First-principles data

Crystal, System, Theory, Remark, Result
"InGaZnO4 (amorphous, quench rate = 270 K/ps)", "O atom (neighbours Zn at 1.97 Å (which has 4 O), In at 2.18 Å (6 O), In at 2.21 Å (5 O), In at 2.27 Å (4 O); 2.56 Å from the defect) at an O vacancy holding one H (charge 0; as H on metal; the missing O was bonded to 2 In and 1 Ga; nearest metals In at 2.0 Å, Zn at 2.2 Å, Zn at 2.6 Å, Zn at 2.7 Å and Ga at 2.9 Å)", HSE06 on r2SCAN geometries, a learned potential made the glass; it may ionize in a larger cell, N_s↑ − N_s↓ in the atom's PAW sphere 0.016 electrons; p-electron spin moment of the atom within its PAW sphere 0.071 electrons
a-SiO2 with OH coverage of 4.1 nm⁻², "B atom (in BH2; bonded to 2 H, and to O of the surface) of reacted BH3 (split into BH2 (on O) and H (on Si)), surface coverage 0.69 nm⁻²", PBEsol ΔSCF on r2SCAN+rVV10 geometries, "its lab check passed, but had no case like this; one small patch, and a learned potential made the glass; the surface is metastable, as it has a lower form; other products may be lower", "B 1s BE (vs. E_vac of the adsorbate-free surface, one-point calibration to experiment) 197.30 eV"
a-HfO2 with OH coverage of 6.7 nm⁻², "surface Hf atom (bonded to 6 O, and to N of the adsorbate; 3.0 Å below the adsorbate-free surface's top heavy atom) beside reacted Zr(NMe2)4 (turned into C8H25N4Zr (with H from the slab, on Hf and O)), surface coverage 0.84 nm⁻²", r2SCAN ΔSCF on r2SCAN+rVV10 geometries, "its lab check passed, but had no case like this; one small patch, and a learned potential made the glass; other products may be lower; less sure for a transition metal in a compound", XPS chemical shift of Hf 4f7/2 from the substrate component 0.36 eV; initial-state Hf 4f7/2 chemical shift referenced to the substrate signal 0.39 eV; core-hole screening contribution to the Hf 4f7/2 BE shift relative to the substrate signal -0.03 eV